Q: What does r2SCAN give for an added Zn atom in a-Ti₄₂Si₈N₅₀ (relaxed from the largest voids, mean over sites) (remark: a learned potential made the glass)?
A: The Bader charge of Zn (at the easiest hop's saddle) is 0.82 e, the Bader volume of Zn (at the easiest hop's saddle) is 11.2 Å³, the magnetic moment of Zn (at the easiest hop's saddle) is 0 μB and the distance from Zn to its nearest atom (at the easiest hop's saddle) is 2.00 Å.

Task: estimate the r2SCAN on r2SCAN+rVV10 geometries result for a surface Zn atom (bonded to 4 O, and to Cl of the adsorbate; 1.2 Å below the adsorbate-free surface's top heavy atom; one of 2 alike) beside reacted Cl2 (split into Cl (on Zn) and Cl (on O and Zn)) on hydroxylated wurtzite ZnO(0001) with a bridging OH density of 5.6 × 10¹⁴ cm⁻² (coverage 0.92 per nm²) (remark: the slab has an unscreened polarization field; other products may be lower).
Answer: Bader charge of Zn (ground state) 1.30 e, Bader charge of Zn (with the core hole, counting its charge) 1.87 e and range of the initial-state Zn 2p3/2 shifts over the like atoms (highest less lowest) 0.08 eV

Q: What does r2SCAN give for P on Se's site in zinc-blende ZnSe [F-43m] (charge -1, atom: Zn with 1 P at 2.28 Å and 3 Se at 2.50 Å, 2.3 Å from the defect)?
A: The Bader charge of Zn (ground state) is 0.73 e and the change in the Bader charge of Zn (from the perfect crystal) is -0.07 e.

Task: estimate the r2SCAN result for Zn migration by the vacancy mechanism in TaN [P-62m] (on Ta's site, paired with a vacancy of Ta).
Answer: Bader charge of Zn (at the transition state) 0.83 e, magnetic moment of Zn (at the transition state) 0 μB, relaxation volume (at the transition state) 2.2 Å³ and shortest Zn-N distance (at the transition state) 1.93 Å

Q: What does r2SCAN on r2SCAN+rVV10 geometries give for a surface Zn atom (bonded to 3 S, and to Cl of the adsorbate; 2.2 Å below the adsorbate-free surface's top heavy atom) beside reacted SiCl4 (split into Cl3Si (on S and Zn) and Cl (on Zn)) on bare zinc-blende ZnS(110) (coverage 0.82 per nm²) (remark: other products may be lower)?
A: The Bader charge of Zn (ground state) is 0.98 e and the Bader charge of Zn (with the core hole, counting its charge) is 1.48 e.

Q: What does r2SCAN give for vacancy-mediated Zn diffusion on the Ti sublattice in tetragonal CNTi₂ [I4₁/amd, no. 141] (an ordered alloy)?
A: The Bader charge of Zn (at the transition state) is 0.97 e, the magnetic moment of Zn (at the transition state) is 0 μB, the relaxation volume (at the transition state) is 6.0 Å³, the shortest Zn-N distance (at the transition state) is 2.00 Å, the shortest Zn-C distance (at the transition state) is 2.05 Å and the shortest Zn-Ti distance (at the transition state) is 2.52 Å.

Task: estimate the r2SCAN result for Zn on Ta's site at the coherent twin boundary on (112) in Ta [Im-3m] (after sliding sideways from the ideal structure).
Answer: Bader charge of Zn (on the site nearest the fault plane) -0.59 e, distance from Zn to its nearest atom (on the site nearest the fault plane) 2.824 Å, Bader charge of Zn (far from the fault) -0.62 e, distance from Zn to its nearest atom (far from the fault) 2.862 Å and relaxation volume (far from the fault) -3.3 Å³

Q: What does r2SCAN give for a defect pair of a Sn substitutional on In and a Zn substitutional on Ga in CuAu-type In₀.₅Ga₀.₅As (In and Ga in alternate (001) planes (the real alloy is mostly random), charge 0, atom: Zn with 4 As at 2.46 to 2.51 Å, part of the defect)?
A: The Bader charge of Zn (ground state) is 0.58 e.

Q: What does r2SCAN give for an added Zn atom in a-Si₂N₂O (charge +1, mean over cells' lowest sites) (remark: a learned potential made the glass; the guest binds to a flaw of the glass in some cells)?
A: The Bader charge of Zn is 0.93 e and the net spin moment is 1 μB.

Q: What does r2SCAN give for vacancy-assisted Zn migration in cubic RuSi [Pm3̄m, no. 221] (on Ru's site, paired with a vacancy of Ru)?
A: The Bader charge of Zn (at the transition state) is 0.33 e, the magnetic moment of Zn (at the transition state) is 0 μB, the relaxation volume (at the transition state) is 6.0 Å³, the shortest Zn-Si distance (at the transition state) is 2.57 Å and the shortest Zn-Ru distance (at the transition state) is 2.77 Å.

Task: estimate the r2SCAN result for an added Zn atom in a-Y₂O₃ (charge +2, mean over cells) (remark: a learned potential made the glass).
Answer: Bader charge of Zn (at the start of migration) 1.23 e, net spin moment (at the start of migration) 0.0 μB, distance from Zn to its nearest atom (at the start of migration) 1.88 Å and strain energy of the glass (at the start of migration) 1.06 eV

Q: What does r2SCAN give for an added Zn atom in a-Na₂Si₂O₅ (charge +1, mean over cells' lowest sites) (remark: a learned potential made the glass)?
A: The Bader charge of Zn is 0.76 e and the net spin moment is 1 μB.

Task: estimate the r2SCAN result for Zn migration by the interstitial mechanism in HfB2 [P6/mmm].
Answer: Bader charge of Zn (at the transition state) -0.39 e, magnetic moment of Zn (at the transition state) 0 μB, relaxation volume (at the transition state) 21.0 Å³, shortest Zn-B distance (at the transition state) 1.76 Å and shortest Zn-Hf distance (at the transition state) 2.27 Å

Task: estimate the r2SCAN result for a Zn substitutional on Al in cubic AlMo₃ [Pm3̄n, no. 223].
Answer: Bader charge of Zn -0.28 e, magnetic moment of Zn 0 μB, relaxation volume -0.9 Å³ and shortest Zn-Mo distance 2.76 Å